First-principles data

K₃Sr₂UTe₆ in C2/m / r²SCAN+rVV10 / formation energy per atom -1.5 eV atom⁻¹
Co2Ti3P6TeO24 in R3 / r²SCAN+U / incompressibility 102 GPa